First-principles data

crystal  symmetry  case  theory  remark  result
Ca-Mg-Ga compound Ca3Mg2Ga4  C2/m  neutral H interstitial, simulation box of 27 atoms  vdW-DF-cx  -  electronic DOS in a window of about ±0.4 eV centered on the Fermi energy 0.432 states/eV per atom
Hf3S3Se2Te  P3m1  Br dopant on a Te site, on 1 of 4 sublattice sites  r2SCAN+D3(BJ)-ATM  -  electronic DOS in a window of about ±0.4 eV centered on the Fermi energy 0.236 states/eV per atom
platinum germanide Pt7Ge  Fm-3m  neutral Pt-site vacancy (next to 12 Pt), simulation box of 32 atoms  WC  -  electronic DOS in a window of about ±0.4 eV centered on the Fermi energy 0.973 states/eV per atom
Hf-Fe-Pd compound HfFe4Pd  F-43m  neutral Hf-site vacancy, simulation box of 24 atoms  DFT-r2SCAN  -  electronic DOS in a window of about ±0.4 eV centered on the Fermi energy 0.675 states/eV per atom; electron spin polarization in an energy window around E_F -59.73 %; net spin magnetic moment per cell 41.51 Bohr magnetons; maximum local spin moment 2.780 Bohr magnetons
Ti-Rh-Al compound Ti6Rh7Al16  Fm-3m  Au dopant on a Rh site (site 1 of 2), on 1 of 7 sublattice sites  DFT-PBEsol  -  electronic DOS in a window of about ±0.4 eV centered on the Fermi energy 0.432 states/eV per atom
Y8CN3  R-3m  La dopant on an Y site (next to 3 N), on 1 of 32 sublattice sites  DFT-PBEsol  -  electronic DOS in a window of about ±0.4 eV centered on the Fermi energy 0.822 states/eV per atom
potassium titanium niobium oxide K3TiNb2O9  P-3m1  neutral Ti-on-Nb antisite, simulation box of 30 atoms  mBEEF  -  electronic DOS in a window of about ±0.4 eV centered on the Fermi energy 0.458 states/eV per atom
Ba2CaBiO6  R-3  Na substituting for Ca, 1 in 4  r2SCAN+SOC  -  electronic DOS in a window of about ±0.4 eV centered on the Fermi energy 0.906 states/eV per atom
zirconium ruthenium phosphide ZrRuP  P31m  As dopant on a P site (next to 3 Ru and 6 Zr), on 1 of 9 sublattice sites  AM05  doubtful: the average over energy may be far from the value at the Fermi level itself, and can even change the other way  electronic DOS in a window of about ±0.4 eV centered on the Fermi energy 0.525 states/eV per atom
hcp Ag  -  Sn at a substitutional site, on 1 of 36 sublattice sites  HISS  doubtful  electronic DOS in a window of about ±0.4 eV centered on the Fermi energy 0.217 states/eV per atom
Mg-Y-Rh compound MgYRh  Pnma  -  DFT-HSE06  -  electronic DOS in a window of about ±0.4 eV centered on the Fermi energy 0.450 states/eV per atom
Y10Ga3Bi3  P-62m  Sc substituting for Y (next to 3 Bi, 2 Ga and 10 Y), 1 in 20  DFT-r2SCAN  -  electronic DOS in a window of about ±0.4 eV centered on the Fermi energy 0.632 states/eV per atom